Simulation summary

Zn2Sn2SiGeO10 [C2] by DFT (r2SCAN) -> ΔE$_{mix}$ vs. C2/c ZnSnGeO$_5$ and C2/c ZnSnSiO$_5$ 3.805 meV atom⁻¹